DFT results

DFT-PBEsol run on CuMg14MnO16 (P4/mmm) finished: maximum spin magnetic moment on a single atom = 4.048 Bohr magnetons